Computed values

* adsorbate-free Cu(111) against model SiOCH (methylated a-SiO2, 2.8 Si-bound CH3 and 1.4 OH per square nanometre), initial uptake of tricarbonyl(1,3-cyclohexadiene)ruthenium after the inhibitor bis(dimethylamino)dimethylsilane (100 Pa; a full layer wherever it stays), p_precursor = 10 Pa: transition-state theory on optB88-vdW//r2SCAN+rVV10 (no better than guessing on published processes) (remark: r2SCAN+rVV10 missed its lab check on sticking probabilities; first steps on ideal surfaces, not a film's selectivity; one patch of a glass that a learned potential made; the limits are for a further step that takes 1 s or no time; the slab may have a lower form; this approach missed its lab check on selectivity; uptake on SiOCH may be too high) lower bound on the orders of magnitude by which uptake is faster on Cu(111) than on SiOCH at 150 °C 16.6, lower bound on the orders of magnitude by which uptake is faster on Cu(111) than on SiOCH at 250 °C 11.3, lower bound on the orders of magnitude by which uptake is faster on Cu(111) than on SiOCH at 350 °C 7.6, maximum log10 ratio of uptake rates, Cu(111) over SiOCH, at 150 °C (upper bound) 18.7, maximum log10 ratio of uptake rates, Cu(111) over SiOCH, at 250 °C (upper bound) 16.2, maximum log10 ratio of uptake rates, Cu(111) over SiOCH, at 350 °C (upper bound) 14.4